First-principles data

At the RPBE level, S diffusion along the (11-22)[1-100] symmetric tilt grain boundary in hcp Ru (remark: the same calculation in r2SCAN missed its lab check) shows an activation energy including any defect formation (along [1-100]) of 2.54 eV, an activation energy including any defect formation (along [11-2-3]) of 1.96 eV, an activation energy in the easiest direction minus the bulk's of -0.81 eV and an activation energy in the easiest direction minus the bulk's, plus the segregation energy of -1.62 eV. At the ωB97M-V/SMD//B3LYP-D4 level, aqueous-phase scission of the tungsten–oxygen bond in WO2(OH)-OWO2OH (a molecular model for WO3) by H3PO4 (1 additional explicit water molecule(s), 1 M etchant, pathway starting with coordination of the new group to the metal) (remark: this method missed its lab check; the change with temperature is unreliable; the metal has fewer neighbors than in many solids, so may react far more easily than its film; the metal may hold too few waters; ωB97M-V's barriers on metals are below measured ones; forms with a further bridge, which can be much lower, were left out) shows a Gibbs energy barrier at 80 °C (largest rise from the reactants or any minimum reached first) of 34.3 kJ/mol, a log10 of the Eyring rate per bond in s⁻¹ (80 °C, 1 mol/L of etchant) of 7.8, a Gibbs energy barrier at 160 °C (largest rise from the reactants or any minimum reached first) of 34.2 kJ/mol and a log10 of the Eyring rate per bond in s⁻¹ (160 °C, 1 mol/L of etchant) of 8.8. According to r2SCAN, RuSi (ruthenium monosilicide) (Pm-3m) (stretched equally in all directions within (110), thickness unconstrained) (remark: run without spin, though a magnetic state lies lower at the highest stress; past the first instability in r2SCAN) has a lowest phonon frequency (over a small supercell's wavevectors without the translations, negative if imaginary, at 6% biaxial strain) of -2.75 THz and a lowest phonon frequency (over a small supercell's wavevectors without the translations, negative if imaginary, at 10% biaxial strain) of -5.43 THz. At the harmonic transition-state theory on r²SCAN+rVV10//rev-vdW-DF2 level, the reaction CO* → C* + O* on Si-terminated NbSi2(10-12) precovered with 11.7 O per nm² (1.53 nm² cell) (remark: the same calculation in rev-vdW-DF2 missed its lab check on clean surfaces' barriers; the layer has a lower arrangement that the search missed; the surface itself rearranges; may include a further rebuilding of the surface; any barrier to entering the layer is left out) shows a log10 of the reaction probability per collision from the gas (300 °C, if the layer doesn't block it) of 0.0. At the r2SCAN level, an extra Rh atom in amorphous Si2N2O (charge +3, mean over cells' lowest sites) (remark: this method missed its lab check; a learned potential made the glass; the guest binds to a flaw of the glass in some cells) shows a distance from Rh to its nearest atom of 2.00 Å. At the r²SCAN on HSE06 geometries level, carbon substituting for aluminum next to fluorine substituting for oxygen in alpha-aluminum(III) oxide (charge state +1, total spin 1/2, approximate point group C1) shows a net spin on all the Al atoms of 0.05 electrons, a net spin on all the C atoms of 0.69 electrons, a net spin on all the F atoms of 0.00 electrons and a net spin on all the O atoms of 0.27 electrons. At the RPBE//rev-vdW-DF2 level, conversion of surface-bound Mo((CH3)3CN)2Cl2 into Mo(CH3C(CH2)(CH3)N)((CH3)3CN)Cl2* and an adsorbed H atom on a (110) molybdenum surface with 11.4 coadsorbed Si atoms per nm² (simulation cell of 1.75 nm² in the surface plane) (remark: the surface itself rearranges; an adsorbed state may be short-lived; the reactant is unbound in this method, so this means little) shows an activation barrier from the adsorbed reactant of 1.80 eV. At the r²SCAN-D4/SMD//B3LYP-D4 level, the aqueous reaction NH2OH + H16OSi10 (SMILES O[SiH]1[SiH]2[SiH2][SiH]3[SiH2][SiH]([SiH2]2)[SiH2][SiH]1[SiH2]3) → H17NO2Si10 (SMILES NO[Si]1(O)[SiH]2[SiH2][SiH]3[SiH2][SiH]([SiH2]2)[SiH2][SiH]1[SiH2]3) + H2 (purely implicit solvation in pure water, undissociated molecules at 1 M) (remark: checked against only a few measurements) shows a Gibbs energy of reaction at 25 °C of -70.3 kJ/mol. According to rev-vdW-DF2, Hf(N(CH3)2)Cp(NH) adsorbed on Hf/N-terminated HfN(100) has a net Bader charge on the adsorbate of -0.60 e, a work function change on adsorption (one adsorbate per 1.54 nm²) of -0.05 eV and a highest harmonic wavenumber of the adsorbate of 3430 cm-1. According to DD-r²SCAN, a substitutional indium dopant next to a substitutional selenium dopant in diamond cubic elemental silicon (lowest-energy structure taken separately for each charge) has a lowest principal value of the elastic dipole (positive if it expands the crystal) (charge 0) of 5.7 eV, a middle principal value of the elastic dipole (positive if it expands the crystal) (charge 0) of 11.4 eV and a highest principal value of the elastic dipole (positive if it expands the crystal) (charge 0) of 11.4 eV. At the HSE06 level, Os on Ga's site in zinc-blende GaP (F-43m) (net spin 1 μB at charge 0 and 2 μB at charge -1) (remark: the spin is unsure; such values missed their lab check) shows a relaxation energy (charge 0, from the geometry of charge -1) of 0.18 eV, a Huang Rhys factor (charge 0, from the geometry of charge -1) of 9.9, an effective phonon energy (charge 0, along the 0/-1 configuration coordinate) of 17 meV, a relaxation energy (charge -1, from the geometry of charge 0) of 0.17 eV, a Huang Rhys factor (charge -1, from the geometry of charge 0) of 9.5 and an effective phonon energy (charge -1, along the 0/-1 configuration coordinate) of 17 meV. At the rev-vdW-DF2 level, monolayer ZrS2 on a polar monolayer of CuInP2Se6 (√3×√3 on 1×1 cells, rotated by 30°, the polar layer strained to fit, the polar layer's dipole away from ZrS2, which lies on its side without the Cu) (remark: not checked against measurements) shows a valence band offset (ZrS2's edge minus the polar layer's) of -0.724 eV, a valence band edge of ZrS2 relative to the vacuum below the polar layer of -6.157 eV, a conduction band offset (ZrS2's edge minus the polar layer's) of -0.586 eV and a conduction band edge of ZrS2 relative to the vacuum below the polar layer of -5.037 eV. At the LDA on r²SCAN+rVV10 geometries level, an MFM capacitor at V = 0 (film: Pca21 ZrO2 (001), both electrodes: TiN (111) with Ti termination) (8 cation planes thick, rock-salt TiN strained to fit the film, abrupt single-domain model, polarization counted from cubic fluorite, with 1/2 N added for each outermost cation at its top interface, polarized toward the top interface) (remark: the same calculation in HSE06 missed its lab check) shows an electron barrier (interface that the polarization points away from) of 0.76 eV, an electron barrier (interface that the polarization points toward) of 0.40 eV, a hole barrier (interface that the polarization points away from) of 3.05 eV and a hole barrier (interface that the polarization points toward) of 3.41 eV. At the r2SCAN level, O interstitial in amorphous In-Ga-O (In:Ga = 2:1) (where the defect of charge 0 is a peroxide species, first O coordinated to Ga at 1.92 Å and In at 2.18 Å, second to In at 2.15 and 2.26 Å, EF at the bottom of the conduction band, with respect to 1/2 O2) (remark: a learned potential made the glass; not checked against measurements, and a related check on crystals missed; a single hole may be bound too weakly; one site in one model) shows a formation energy (charge -1) of 0.35 eV. At the r2SCAN level, a phosphorus interstitial in zinc-blende indium monophosphide (charge -1, C2 symmetry, further mode above the host's phonon bands: the 3rd highest of 3, largest on a P with 4 In as neighbours) (remark: may depend on the cell's size and k-points) shows a harmonic wavenumber of 351 cm-1. According to r2SCAN, a Ga atom (bonded to 4 O; to 5 O without the defect; 2.37 Å from the defect) at an O vacancy holding one H (charge +1; as H on metal; the missing O was bonded to 1 In and 3 Ga; nearest metals Ga at 1.9 Å, Ga at 1.9 Å, Ga at 2.4 Å, In at 2.7 Å and Ga at 3.2 Å) in amorphous In-Ga oxide (In:Ga = 1:2) (remark: such values missed their lab check; a learned potential made the glass) has a quadrupole coupling C_Q of ⁷¹Ga of 28.2 MHz and a field-gradient asymmetry η of 0.55. According to rev-vdW-DF2, the splitting of surface-bound Si2H6 into surface-bound SiH3SiH2 and H on the Ni/Si-terminated (111) face of NiSi already carrying 6.9 adsorbed chlorine atoms per square nanometer (simulation cell of 1.16 nm² in the surface plane) (remark: this method missed its lab check on clean surfaces' barriers; the surface itself rearranges; any barrier to entering the layer is left out) has an energy of the transition state relative to the gas-phase reactant of -0.25 eV. According to B3LYP-D4/C-PCM, the first transition state in the aqueous cleavage of the Si-N bond of Si(NH2)F2-NHSiH3 (a cluster model of silicon nitride) by HF with HCl (3 further explicit waters, etchant at 1 mol/L, its parts already together, associative path; at this point: Si-F forms) has a Si-N distance (bond to the leaving group) of 1.659 Å, a magnitude of the imaginary frequency of 50 cm-1, a Si-F distance (forming bond) of 3.092 Å and an angle between the forming bond and the bond to the leaving group of 76 degrees. According to LAK ΔSCF on r²SCAN geometries, a Zn atom (with a share of the trapped electrons; neighbours O at 1.92, 2.01 and 2.16 Å; nearest metal Zn at 2.43 Å; 1.52 Å from the defect) at an O vacancy (charge 0; the missing O was bonded to 1 Ga and 3 Zn; nearest metals Zn at 1.5 Å, Ga at 2.2 Å, Zn at 2.4 Å, Zn at 2.6 Å and Ga at 3.1 Å) in amorphous In-Ga-Zn-O (In:Ga:Zn = 1:3:6) (remark: not checked against measurements; a learned potential made the glass; it may ionize in a larger cell) has a core-level Zn 2p binding-energy shift (relative to its element's mean in the defect-free film) of -0.59 eV. According to r2SCAN, tellurium-doped GaAlAs2 (P-4m2) with [Te_As] = 1.4×10²¹ cm⁻³ (6.25% of that sublattice) (ordered alloy, neutral dopants in a periodic supercell, undoped r2SCAN lattice parameters, without SOC) (remark: not checked against measurements; the sampled k-points may miss some valleys) has a Fermi level above the conduction band edge (undoped host with as many electrons in jellium) of 0.548 eV. According to r²SCAN+rVV10 on rescaled r²SCAN geometries, Br at a vacancy trap on the V sublattice of VSi2 (vanadium disilicide) (P6_222) (Br coordination: 4 V + 8 Si, one Si shifted from Si site to V site, includes vacancy creation, Br source: HBr (H2 evolved), reference for removed V: pure element) (remark: not checked against measurements) has a solution energy (without zero-point energy) of 7.72 eV and a solution energy (with zero-point energy from r2SCAN) of 7.73 eV. At the PBE0-D3(BJ)/SMD//B3LYP-D4 level, hydrolytic cleavage of the hafnium–oxygen bond of the HfO2 model compound Hf(OH)3-OHf(OH)3 by H2O in an aqueous medium (1 M etchant, no further explicit water, hydrolysis) (remark: this method missed its lab check; the change with temperature is unreliable; the metal has fewer neighbors than in many solids, so may react far more easily than its film; the metal may hold too few waters; ωB97M-V's barriers on metals are below measured ones; forms with a further bridge, which can be much lower, were left out) shows a log10 of the Eyring rate per bond in s⁻¹ (80 °C, in pure water) of 5.9 and a log10 of the Eyring rate per bond in s⁻¹ (160 °C, in pure water) of 7.2. At the r²SCAN on HSE06 geometries level, niobium substituting for zirconium next to an oxygen interstitial in baddeleyite (zirconium(IV) oxide) (charge -2, spin 1/2, about C1 symmetry, nucleus: Zr with 8 O at 2.08 to 2.52 Å, 3.39 Å from the atom with the most spin) (remark: hardly checked against measurements for such a metal; the isotropic part is numerically unsure by about 3 MHz; the isotropic part lacks core polarization; in a test radical the isotropic part was over 25% off the all-electron value) shows an isotropic ⁹¹Zr hyperfine coupling a of -11.3 MHz. According to r²SCAN ΔSCF on r²SCAN+rVV10 geometries, a surface Si atom (bonded to 3 Ge, and to C of the adsorbate; 0.4 Å below the adsorbate-free surface's top heavy atom) beside reacted AlMe2(OiPr) (split into C4H10AlO (on Ge and Si) and CH3 (on Si)) on bare Si0.5Ge0.5(100), with buckled dimers (p(2×2)) (coverage 0.82 per nm²) (remark: its lab check passed, but had no case like this; one random arrangement of the alloy; other products may be lower) has a core-level Si 2p3/2 binding energy (from the vacuum level of the adsorbate-free surface, calibrated to one measured line) of 104.41 eV, a core-level Si 2p3/2 binding-energy shift (relative to the substrate's own line) of 0.20 eV, an initial-state part of the Si 2p3/2 shift (relative to the substrate's own line) of 0.03 eV and a final-state (screening) part of the Si 2p3/2 shift (relative to the substrate's own line) of 0.17 eV. According to PBEsol on HSE06 geometries, interstitial molybdenum in 4H-carborundum (P6_3mc) (4H polytype, charge +1, spin 1/2, about C3v symmetry, nucleus: Mo with 6 Si at 2.19 to 2.57 Å and 6 C at 2.19 to 2.31 Å, part of the defect and with the most spin) (remark: not checked against measurements) has a quadrupole coupling eQVzz/h of ⁹⁵Mo of -4.12 MHz. At the optB86b-vdW on r²SCAN geometries level, sodium substituting for titanium in TiC (titanium(IV) carbide) (Fm-3m) (remark: not checked against measurements) shows a solution energy (against bulk Na and bulk Ti) of 7.72 eV. According to HISS, N-decorated O vacancy near the interface of amorphous Al2O3 on amorphous InGaZnO4 (0.2 Å into the a-InGaZnO4 from interface 1) (remark: one site in one model; the glass itself may hold the carrier; the defect moves or rebonds away from this site; includes a wider rearrangement of the stack; its depth differs with its charge; the same calculation in HSE06 missed its lab check) has a transition level above valence band of amorphous InGaZnO4 (+5/0) of 2.75 eV and a transition level above valence band of amorphous InGaZnO4 (+4/-1) of 2.90 eV. According to r²SCAN + harmonic transition-state theory, diffusion of interstitial oxygen in N6Ta5 (P6_3/mcm) (along the slowest direction, in the (001) plane) (remark: not checked against measurements; the real crystal is probably full of vacancies, unlike this ideal one; a lower path may have been missed; most of the impurity would be trapped at vacancies, so a measured diffusivity would be lower) has a log10 of the diffusivity in m²/s (100 °C) of -38.7, a log10 of the diffusivity in m²/s (400 °C) of -24.2, a log10 of the diffusivity in m²/s (800 °C) of -17.5, an activation energy of diffusion (Arrhenius slope at 400 °C) of 2.41 eV and a log10 of the diffusion prefactor D0 in m²/s (400 °C) of -6.1. According to PW6B95-D3(BJ)//ωB97X-D3(BJ), the ligand redistribution between BHCl2 and BH3 in the gas phase, giving 2 BH2Cl (remark: not checked against measurements) has a reaction enthalpy at 298 K of -11.0 kJ/mol. According to DD-r²SCAN, lithium substituting for gallium next to a missing oxygen atom in β-gallium sesquioxide (with the Ga site 4-coordinated by O (⟨d⟩ = 1.84 Å) and the O site 3-coordinated by Ga (⟨d⟩ = 1.91 Å), net spin moment 1 μ_B at q = +1, 0 μ_B at q = 0) (remark: the host also self-traps holes; such values missed their lab check) has a vertical emission energy if radiative (hole capture at charge 0) of 0.47 eV and a vertical photoionization energy (hole release from charge +1) of 3.23 eV. According to HSE06 on r²SCAN geometries, an H atom (of a hydroxyl; nearest O at 0.989 and 1.81 Å; its O has In at 2.22 Å (which has 6 O), In at 2.23 Å (6 O), In at 2.27 Å (6 O)) at interstitial H (charge -1; as a hydroxyl; nearest metals In at 2.6 Å, In at 2.7 Å, In at 2.7 Å, In at 2.8 Å and In at 2.9 Å) in amorphous In-Ga-Zn-O (In:Ga:Zn = 2:3:1) (remark: such values missed their lab check, which had only other elements; a learned potential made the glass; it may ionize in a larger cell; metals trap two of the electrons, and in HSE06 such forms are almost never as stable as charge +1; includes a lasting rearrangement of the glass) has a quadrupole coupling C_Q of ²H of 0.221 MHz and a field-gradient asymmetry η of 0.03. At the r2SCAN level, an In atom (bonded to 6 O at 2.13 to 2.23 Å) (the higher in coupling of 2 such) in amorphous In2O3 (defect-free, quenched sample 6) (remark: such values missed their lab check, which had only other elements; a learned potential made the glass) shows a quadrupole coupling C_Q of ¹¹⁵In of 152 MHz and a field-gradient asymmetry η of 0.79.